Calculated properties

r2SCAN+rVV10 run on rhombohedral strontium nitride fluoride in R-3m finished: formation energy = -2.13 eV per atom
r2SCAN+rVV10 run on triclinic V₃O₂(PO₄) in P-1 finished: formation energy = -2.52 eV per atom
r2SCAN run on TiNb3 in Fm-3m finished: formation energy = 0.04 eV per atom
r2SCAN run on cubic Ti₂NbAu in Fm-3m finished: formation energy = -0.24 eV per atom
r2SCAN run on Ca8Sc2Pd30Ge5 in R-3m finished: formation energy = -0.71 eV per atom
r2SCAN run on MnP-type RhSb finished: formation energy = -0.52 eV per atom
r2SCAN run on rhombohedral EuSiF₆ in R-3m finished: formation energy = -3.75 eV per atom
r2SCAN+rVV10 run on monoclinic HgAu₂Se₂ in C2/m finished: formation energy = -0.11 eV per atom
HSEsol run on tetragonal thallium gallium selenide in I-4m2 finished: formation energy = -0.60 eV per atom
r2SCAN run on hexagonal Be₂Al in P6₃/mmc finished: formation energy = 0.06 eV per atom
PBE run on tetragonal Ni₅CuP in P4/mmm finished: formation energy = -0.21 eV per atom
r2SCAN+rVV10 run on tetragonal CoCrMoO₆ in P4₂nm finished: formation energy = -1.98 eV per atom